Calculated properties

LaAgNiZn [#160], on the lattice of LaRhNiZn by PBEsol => calculated bandgap 0.00 eV
chalcopyrite BeSiN2 by evGW0@r²SCAN => calculated bandgap 5.24 eV
Pb3ZnSn2S6 [#12] by HSE06 => calculated bandgap 0.86 eV
La2CCl [R-3m] by HSE06 => calculated bandgap 0.00 eV
SrZnSeO5 [#15], on the lattice of SrZnTeO5 by HISS => calculated bandgap 3.04 eV
MgS [P42/mnm], +2% biaxial strain in the (110) plane by HSE06 => calculated bandgap 4.25 eV
ordered Cd0.25Hg0.75Te [#160], at 2 GPa by HSE06 => calculated bandgap 0.33 eV
NaSrGaF6 [#149] by HSE06 => calculated bandgap 8.53 eV
BaSr2PbSb2O [#107] by PBEsol => calculated bandgap 0.76 eV
SrO2 [Immm], on the lattice of CaO2 by HSE06 => calculated bandgap 4.40 eV
CaSnP2 [#122] by HSE06 => calculated bandgap 2.12 eV
BaLuO6Br [#149], on the lattice of BaLuO6I by B3LYP => calculated bandgap 2.95 eV
InSbV2O8 [P2], on the lattice of BiSbV2O8 by HSE06 => calculated bandgap 3.20 eV
MgHg2ZnTe4 [P3m1], on the lattice of CdHg2ZnTe4 by evGW0@r²SCAN => calculated bandgap 0.84 eV
NaO [#189] by HSE12 => calculated bandgap 4.54 eV
GdGaO3 [R-3c] by r²SCANh => calculated bandgap 5.65 eV